Computed values

PtFeCa2Sr2O8 in Amm2 | r²SCAN-L (remark: doubtful: it includes the strain energy of another functional's geometry) | formation energy referenced to the Cmmm phases of Sr4FePtO8 and Ca4FePtO8 10.83 meV/atom